Computed values

formula	symmetry	theory	remark	formation energy referenced to the Pm-3m phases of TaCo3 and TaRu3 [meV per atom]
Ta2Co3Ru3	Fmmm	r²SCAN+rVV10	doubtful: it includes the strain energy of another functional's geometry	29.91